Computed values

Task: estimate the transition-state theory with Eckart tunneling on ωB97M-V//ωB97X-D3(BJ) result for BBrI2 + HI → BI3 + HBr (gas-phase protonolysis) (remark: this method missed its lab check on rates).
Answer: log10 of the ratio of reaction rate to collision rate at 100 °C in the high-pressure limit -17.3, log10 of the ratio of reaction rate to collision rate at 200 °C in the high-pressure limit -14.6, log10 of the ratio of reaction rate to collision rate at 300 °C in the high-pressure limit -12.7 and log10 of the ratio of reaction rate to collision rate at 400 °C in the high-pressure limit -11.4

Q: What does PBEsol give for the band of the O-C stretch of CH3 bonded to O (the 3rd highest in wavenumber of 3 such; one mode per cell) at the reacting site before the step O-Hf(OMe)3* → O-HfH(OMe)2* + H2C=O (earlier: Hf(OMe)4 monomer binds at O-H and loses OMe as MeOH) on hydroxylated α-cristobalite SiO2(101) (single silanols, 4.9 OH/nm²) (1.6 nm² cell) (remark: not checked against measurements; rough, from few k-points)?
A: The sum of the two in-plane components of the infrared intensity per cell is 230 km/mol.

Q: What does ωB97M-V/SMD//B3LYP-D4 give for the reaction of OH⁻(aq) with the low-k SiOCH model cluster Si(OH)3-CH3 that cleaves the Si–C bond (2 further explicit waters, etchant at 1 mol/L, associative path) (remark: this method missed its lab check)?
A: The electronic energy of the reactant complex relative to the isolated reactants is -76.4 kJ/mol, the relative electronic energy of TS1 (Si–O bond forming, separated reactants = 0) is -24.2 kJ/mol, the electronic energy of the adduct intermediate relative to the separated reactants is -48.9 kJ/mol, the electronic energy of TS2 (Si-C bond cleavage and H transfer) relative to the separated reactants is 52.7 kJ/mol and the electronic energy of the post-reaction complex with respect to the separated reactants is -156.2 kJ/mol.

Task: estimate the LAK on r²SCAN geometries result for a Zn atom (bonded to 4 O; 3.70 Å from the defect) at an O vacancy holding one H (charge +1; as H on metal; the missing O was bonded to 1 In and 3 Zn; nearest metals Zn at 2.0 Å, Zn at 2.1 Å, In at 2.4 Å, Zn at 2.8 Å and Zn at 3.4 Å) in In-Zn-O in the amorphous phase (In:Zn at. ratio 1:3) (remark: such values missed their lab check; a learned potential made the glass).
Answer: zinc-67 quadrupolar coupling C_Q 13.0 MHz